First-principles data

Compound	Space group	System	Method	Remark	Substitution energy [eV]
Ge3Si4Sn5	Pm, No. 6	Bi at the Sn position (site 5 of 5), site fraction 1/10	r²SCAN+rVV10+SOC	doubtful: it includes the strain energy of another functional's geometry	0.9
Ga3Ir4NiY2	C222, No. 21	Au at the Ir position (site 1 of 3), site fraction 1/12	HSE	-	0.1
AgCo9Cu2	C2/m, No. 12	Mn at the Cu position, site fraction 1/8	r²SCAN+rVV10	doubtful: it includes the strain energy of another functional's geometry	-0.4
In2NiY	Cmcm, No. 63	Zn at the Ni position, site fraction 1/8	GGA-PBEsol	-	0.4
CsHgLiTe2	I-4m2, No. 119	Na at the Li position, site fraction 1/5	r²SCAN+rVV10	-	0.2
F8MgSrZn2	Cmmm, No. 65	Ga at the Zn position, site fraction 1/8	HSE	doubtful: it includes the strain energy of another functional's geometry	2.0
BaZrF6	Cmme	Cl substituting for F (3-fold site), 1 in 24	GGA-PBEsol	-	2.8
thortveitite-type scandium digermanate	-	Te at the Ge position, site fraction 1/6	GGA-PBEsol	-	3.5
Nb4O5	P42/nmc	Sn substituting for Nb, 1 in 16	r²SCAN	-	3.2
IrLa2Pd3Sn4	C222, No. 21	Zn at the Pd position (4-fold site), site fraction 1/9	HSE	-	1.2
cadmium monosulfide	Pmmn, No. 59	Se at the S position (site 1 of 2), site fraction 1/12	LDA	doubtful: it includes the strain energy of another functional's geometry	0.3
Br2Hg5O4	Ibam, No. 72	Zn at the Hg position (site 1 of 3), site fraction 1/20	r²SCAN	-	-2.1
B2 RuV	-	K at the vanadium position, site fraction 1/16	MACE-MPA-0 (machine-learned potential)	-	4.5
CdZn3S2Se2	Cm	Au substituting for Cd, 1 in 4	HSE	doubtful: it includes the strain energy of another functional's geometry	2.8
Sc2Pd4ZnIn	R-3m	Ta substituting for Sc, 1 in 8	PET-OMat-S (machine-learned potential)	-	1.9
C2Nb2TiW	Pm, No. 6	N at the C position (next to 5 Nb and 1 Ti), site fraction 1/8	HSE	doubtful: it includes the strain energy of another functional's geometry	-1.4